DFT results

When LuSbO3 (space group R-3) is calculated with PBE+D3(BJ) (remark: doubtful: it includes the strain energy of another functional's geometry), the formation energy from the elements is -2.36 eV atom⁻¹.
We ran WC on MgCd2SeTe2 (space group P3m1) and found that its hole effective mass mh* harmonically averaged over directions is 0.208 m_0.
When the hexagonal close-packed aluminium (10-10) surface (film thickness 7.4 Å) is calculated with GGA-PBEsol, the WF is 4.26 eV. Measurements on Al (Fm-3m) find a work function of 4.41 eV.
We ran LDA on the metallic rhodium (001) surface (film thickness 11.5 Å) and found that its D(E) averaged from about 0.2 eV below to about 0.2 eV above EF is 1.510 states/eV per atom.
When AuPdSn2 (space group P-3m1) is calculated with optB88-vdW, the D(E) averaged from about 0.4 eV below to about 0.4 eV above EF is 0.373 states/eV per atom.
We ran GGA-PBEsol on the HfTi2 (100) surface (space group C2/m) (film thickness 4.8 Å) and found that its calculated electronic band gap is 0.00 eV.
When HfSi2GeO8 (space group P-1) is calculated with PBE0@PBE, the calculated electronic band gap is 5.47 eV.
We ran r2SCAN+SOC on the TaWMo2 (110) surface (space group Fm-3m) (film thickness 6.7 Å) and found that its WF is 4.73 eV.